Computed values

ordered Ge0.25Si0.75 (Cm) ((001) biaxial strain, ε = -3%) was studied in PET-OMAD-S (machine-learned potential), where its mean atomic volume equals 19.7 Å³/atom.
AlB3N4 (Pmm2) was studied in PBE+D3(BJ) (remark: doubtful), where its hole eff. mass (directional harmonic avg.) equals 1.102 m_0.
Co2Ni3Si10 (I4/mmm) ((001) biaxial strain, ε = -2.25%) was studied in PBE, where its mean atomic volume equals 12.8 Å³/atom.
Ga2AlB3N6 (P-6) was studied in HSEsol, where its calculated band gap equals 3.79 eV.